First-principles data

## reaction Ru(Me-amd)2(CO)2* → Ru(CH3NC(CH3)NCH2)(Me-amd)(CO)2* + H* on Ru(0001) precovered with 15.7 Zn per nm², 1.59 nm² cell, Me-amd: N,N'-dimethylacetamidinate
RPBE//rev-vdW-DF2 results
remark: the reactant is unbound in this method, so this means little
energy barrier for the surface reaction from the adsorbed initial state: 1.44 eV

## the reaction NiCp(NO)* → Ni(NO)* + (Cp)* on Ni-terminated δ-Ni2Si(100) (axes b < a < c) precovered with 22.9 Ni per nm², 1.05 nm² cell
r²SCAN+rVV10//rev-vdW-DF2 results
remark: the same calculation in rev-vdW-DF2 missed its lab check on clean surfaces' barriers; may include the slab's own magnetism; the saddle has no imaginary mode on a rigid slab
energy barrier for the surface reaction from the adsorbed initial state: 0.27 eV

## C2* decomposition to 2 C* over Ni₂Al₃(10-11) with Al termination
r²SCAN+rVV10//rev-vdW-DF2 results
remark: the same calculation in rev-vdW-DF2 missed its lab check; the saddle has no imaginary mode on a rigid slab; a much lower path may exist
energy barrier for the surface reaction from the adsorbed initial state: 1.98 eV

## elementary step CHCCHCHCHCC* + * → CCCHCHCHCC* + H* on Rh(100)
optB88-vdW//rev-vdW-DF2 results
remark: the same calculation in rev-vdW-DF2 missed its lab check
energy barrier for the surface reaction from the adsorbed initial state: 0.98 eV